Compound & Space group & Method & Remark & Formation energy per atom [eV atom⁻¹] & lab value \\
\hline
MgPbF6 & R-3, #148 & r2SCAN+D3(BJ) & doubtful: it includes the strain energy of another functional's geometry & -2.79 & - \\
Y3Sc3CuSi2 & P-62m, #189 & DFT (r2SCAN) & - & -0.52 & - \\
RbKI2O6 & Pm, #6 & DFT-LDA & - & -0.99 & - \\
BaCuZn2 & R3m, #160 & hybrid DFT (HSE06) & - & -0.17 & - \\
Y3InS6 & R3 & SevenNet-0 (machine-learned potential) & - & -1.67 & - \\
Au2Al2Se3S & P1, #1 & r2SCAN+rVV10 & doubtful: it includes the strain energy of another functional's geometry & -0.66 & - \\
permingeatite (Cu3SbSe4) & - & r2SCAN+SOC & - & -0.23 & formation enthalpy = -178.6 kJ/mol (298 K, EMF) \\
Ca3Sb2S4Te2 & R-3m, #166 & TPSS & doubtful: it includes the strain energy of another functional's geometry & -1.30 & - \\
HfZr2 & I4/mmm, #139 & DFT-LDA & doubtful: it includes the strain energy of another functional's geometry & 0.08 & - \\
SrCaZn2Cl8 & I-4 & DFT-LDA & doubtful: it includes the strain energy of another functional's geometry & -1.98 & - \\
AgAlSiO4 & I-4, #82 & DFT (PBEsol) & - & -2.33 & - \\
Sn2GaO & R3m, #160 & r2SCAN+D3(BJ)-ATM & - & -0.34 & - \\
Sc2CrMn2Fe & C2/m, #12 & DFT (PBEsol) & doubtful & -0.14 & - \\
Mn2GaBi3 & P-4m2, #115 & r2SCAN+rVV10 & - & 0.10 & - \\
VPdS2 & P-6m2 & OFR2 & - & -0.82 & - \\
CaZnIn5 & P4/mmm, #123 & DFT (PBEsol) & - & -0.18 & - \\